DFT results

r2SCAN meta-GGA gives L21 Rh2MnSn(221) a surface energy of 1.8 J/m².
HSE06 hybrid DFT predicts that coesite (SiO2) (space group C2/c, monoclinic) has a calculated band gap of 7.7 eV. In the lab, SiO2 (amorphous, fused silica) shows a band gap of 8.9 eV.
an optimally tuned hybrid (PBE-based, with a spin-orbit correction) predicts that ZnGeN2 (space group I-42d, tetragonal) has a calculated excess of the least direct gap over the band gap, by the optimally tuned hybrid of 0.00 eV.
r2SCAN meta-GGA predicts that GdAg16Al7B8O32 (space group I-4, tetragonal) has a density of 6.22 g/cm³, an energy above competing phases of 107 meV/atom and a cohesive energy of 5.22 eV/atom.
r2SCAN meta-GGA predicts that PdBi3 (space group Cmce, orthorhombic) (treated as non-magnetic) has a formation energy of -0.1 eV per atom.
B3LYP gives Ba13LaAcSn13O42 (space group P1, triclinic) a calculated band gap of 3.1 eV.
r2SCAN meta-GGA gives Mn3Ni12Au (space group P4/mmm, tetragonal) a density of 9.64 g/cm³, an energy above competing phases of 45 meV/atom, a cohesive energy of 4.42 eV/atom and a states at Fermi level of 0.71 per eV per atom.
r2SCAN+rVV10 gives PtCu2Zn (space group P4/mmm, tetragonal) a bulk modulus of 189 GPa.
HSE06 hybrid DFT gives NaMo2(PO4)3 (space group R-3c, rhombohedral) a calculated least direct gap of 1.87 eV.
HSEsol predicts that BeIn15As15Se (space group Cm, monoclinic) has a formation energy of -0.4 eV per atom.
r2SCAN+U ΔSCF, scaled to measurement gives Li4Ba2CaSi2N6 (space group C2/m, monoclinic) an estimated energy of Ce³⁺'s lowest 4f-5d absorption of 2.21 eV.
r2SCAN meta-GGA gives CoPdPt2 (space group R-3m, rhombohedral) a density of 16.14 g/cm³, an energy above competing phases of 31 meV/atom, a cohesive energy of 5.15 eV/atom and a states at Fermi level of 0.82 per eV per atom.
HSE06 hybrid DFT gives Ca3Ga3Ge2TaO14 (space group P321, trigonal) a calculated least direct gap of 5.53 eV, a calculated band gap with spin-orbit coupling of 5.44 eV, a density of 4.98 g/cm³ and an energy above competing phases of 15 meV/atom.
r2SCANh gives InSiO3 (space group C2/c, monoclinic) a formation energy of -2.3 eV per atom.
GGA-PBEsol gives Ca2AgSi2 (space group C2/m, monoclinic) a net magnetic moment of 0.0 μB per atom.
r2SCAN+rVV10 gives Ca2BiI (space group C2/c, monoclinic) a volume of 35 Å³ per atom.
r2SCAN meta-GGA predicts that Ti7V2Os8Si2 (space group I4/mmm, tetragonal) has a density of 12.44 g/cm³, an energy above competing phases of 81 meV/atom, a cohesive energy of 6.81 eV/atom and a states at Fermi level of 0.23 per eV per atom.
r2SCAN meta-GGA predicts that ThNiGe2 (space group Cmcm) has a net magnetic moment of 0.0 μB per atom.
r2SCAN meta-GGA gives Na3CuCdMo3O12(110) (space group Ia-3, cubic) (remark: perhaps lowered by a distortion) a surface energy of 0.6 J/m².
r2SCAN+rVV10 gives Rb6PbBr8 (space group R-3, rhombohedral) a shear modulus of 6 GPa and a Young's modulus of 17 GPa.
r2SCAN meta-GGA predicts that Ba7LaMnNb15O48 (space group P1, triclinic) has a volume of 14 Å³ per atom.
r2SCAN meta-GGA gives KTi3N4 (space group P3m1) a net magnetic moment of 0.0 μB per atom.
r2SCAN meta-GGA gives CsGdF4 (space group Cmcm, orthorhombic) a shear modulus of 13 GPa and a Young's modulus of 33 GPa.
r2SCAN meta-GGA gives Ba2LuTaO6 (space group I4/m, tetragonal) a calculated band gap of 4.0 eV.
r2SCAN+rVV10 gives Ta2O5 (space group I4/mmm) a density of 5.90 g/cm³, an energy above competing phases of 161 meV/atom and a cohesive energy of 7.39 eV/atom. When Ta2O5 (phase not stated) is measured, the cohesive energy is 7.16 eV per atom (atomization enthalpy at 298 K, from measured heats, thermochemical cycle). When Ta2O5 (α, tetragonal) is measured, the density is 8.53 g/cm³ (X-ray).
r2SCAN meta-GGA gives the (001) surface of YNi4P4 (space group P4/mmm) an adsorption energy of whole H2S in r2SCAN of -0.12 eV.
r2SCAN+U gives BaCuO2 (space group P4/mmm, tetragonal) a density of 6.39 g/cm³.
r2SCAN+rVV10 gives Y2O2(O2) (space group C2/m, monoclinic) a shear modulus of 42 GPa and a Young's modulus of 114 GPa.
r2SCAN+rVV10 gives Pb3ZrTi2O12 (space group P2/c) a volume of 12 Å³ per atom.
the study of a defect (r2SCAN+rVV10, against HSE06's band edges) gives the H_i defect in Li3AlSb2 (space group Cmce, orthorhombic) a defect's formation energy in mid-gap, under the growth that favours it of 1.63 eV.
r2SCAN meta-GGA gives K3YIr6O19 (space group R3, rhombohedral) a density of 6.84 g/cm³, an energy above competing phases of 58 meV/atom, a cohesive energy of 4.80 eV/atom and a states at Fermi level of 0.31 per eV per atom.
r2SCAN+rVV10 gives a neutral Sb vacancy in SbSiTe3 (space group R-3) (Sb-rich) a formation energy of 0.9 eV.